According to r2SCAN+rVV10//rev-vdW-DF2, cyclo[C(CH2CH3)(SiH3)CHCHCHCH] adsorbed on Ni/Si-terminated NiSi(010) (axes b < a < c) (remark: the same calculation in rev-vdW-DF2 missed its lab check on binding energies) has a harmonic free energy of adsorption at 10 Pa (200 °C) of -1.66 eV, a harmonic free energy of adsorption at 10 Pa (300 °C) of -1.33 eV and a harmonic free energy of adsorption at 10 Pa (400 °C) of -1.00 eV.

According to ωB97M-V//ωB97X-D3(BJ), electron-impact ion-pair formation from gas-phase CHI₃ giving CHI₂⁺ and I⁻ (remark: not checked against measurements) has a thermochemical threshold energy at 0 K of 6.74 eV.

According to HSE06-D3(BJ)//r2SCAN+rVV10, an inhibitor layer of butyl(dimethylamino)dimethylsilane (bound by SiMe2(nBu)(NMe2) + H* → SiC6H15* + C2H7N) on amorphous Al2O3 with 7.2 OH per nm² (1.11 nm² cell) (remark: r2SCAN+rVV10 missed its lab check on layers' densities and losses; one patch of a glass that a learned potential made; the slab has a lower form) has a reaction energy per added molecule (from 0 to 0.9 per nm²) of -1.48 eV, a reaction energy per added molecule (from 0.9 to 1.8 per nm²) of -1.42 eV, a reaction energy per added molecule (from 1.8 to 2.7 per nm²) of -1.02 eV and a reaction energy per added molecule (from 2.7 to 3.6 per nm²) of -0.25 eV.

According to optB88-vdW//rev-vdW-DF2, the elementary step Zn(C₂H₅)F* + * → Zn(C₂H₅)* + F* on Ru(0001) (remark: this method puts whole depositions too far uphill) has a reaction energy (each species adsorbed separately) of -0.04 eV.

According to r²SCAN, Sc-substituted wurtzite AlN (16.7% cation-site substitution) ((0001) film at -2% biaxial strain, one quasi-random Al40Sc8N48 cell, single domain) (remark: not checked against measurements) has a piezoelectric constant e33 of 1.41 C/m², a piezoelectric constant e31 of -0.74 C/m², a piezoelectric constant e15 of -0.42 C/m² and a piezoelectric constant e31,f of a clamped film of -1.26 C/m².

At the r²SCAN level, the Vac_Au–Ge_Au pair in Au (gold) (in the lowest form on its migration path) (remark: a rival form or path lies close; the same calculation in PBEsol missed its lab check) shows a relaxation volume of -7.3 Å³.

According to PBE0-D3(BJ)/SMD//B3LYP-D4 with 12 explicit outer waters, the aqueous equilibrium [GeF3(OH)3]²⁻ + HF ⇌ [GeF4(OH)2]²⁻ + H2O (remark: not checked against measurements, and ωB97M-V/SMD's mean absolute error on binding constants is 1.8 log units) has a log10 of the equilibrium constant at 25 °C of 5.3.

According to r2SCAN+rVV10, the reaction Si-O + H2 → Si-H + H-O of one molecule with one Si-O bond in amorphous SiOCN with 11% H (modelled as Si40O40N18C10H14) (at one 1.63 Å bond picked as typical, with the attacked Si bonded to 2 O, 1 N and 1 C, and the leaving O to 2 Si at an angle of 126° to the bond, in the product) (remark: the glass is a bond-switching model; the attacked bond doesn't fully break) has a Bader charge of the attacked Si of 2.97 e, a Bader charge of the leaving O of -1.54 e, a Bader charge of the molecule's attacking H of -0.68 e and a Bader charge of the transferred H of 0.68 e.

According to transition-state theory on r2SCAN+rVV10, the reaction O-H* + SiMe2Cl2 → O-SiMe2Cl* + HCl (SiMe2Cl2 = dichlorodimethylsilane) on amorphous SiO2 with 4.1 OH per nm² (1.45 nm² cell, gas at 10 Pa) (remark: this method missed its lab check on sticking probabilities; one patch of a glass that a learned potential made; the adsorbed and transition states count from slightly different forms of the surface; the reference surface relaxed to a lower form; the slab has a lower form) has a log10 of the net rate per site in s⁻¹, ignoring competing reactions (150 °C) of -4.4, a log10 of the net rate per site in s⁻¹, ignoring competing reactions (250 °C) of -3.7, a log10 of the net rate per site in s⁻¹, ignoring competing reactions (350 °C) of -3.3 and a log10 of the net rate per site in s⁻¹, ignoring competing reactions (450 °C) of -2.9.

According to r2SCAN+rVV10, the etch reaction NiCl2(s) + CNCH3(g) → NiCl2(CNCH3)(g) of bulk NiCl2 (space group R-3m) (remark: another spin state is close in energy) has an overall reaction energy per atom removed of 1.21 eV.

At the HSE06+rVV10 on r2SCAN+rVV10 geometries level, one Ca atom on free-standing monolayer 1H-WS2 with a vacancy of one W and three of its S neighbours (cut from the upper face) (remark: the same calculation in r2SCAN+rVV10 missed its lab check) shows a binding energy (at its deepest site, against the free atom, positive if bound) of 4.05 eV, an energy relative to the free atom (at the transition state for passing through) of -2.88 eV, an energy relative to an adatom on the pristine sheet (at its deepest site) of -3.09 eV and an energy relative to an adatom on the pristine sheet (at the transition state for passing through) of -1.92 eV.

At the B3LYP-D4/C-PCM level, Si–O bond hydrolysis of the low-k SiCOH model cluster Si(CH₃)(OH)₂-OSiH₃ in liquid water (3 further explicit waters, in pure water, associative path) (remark: this method missed its lab check) shows a Gibbs energy rise at 25 °C (between the two points that set ωB97M-V's barrier) of 113.3 kJ/mol.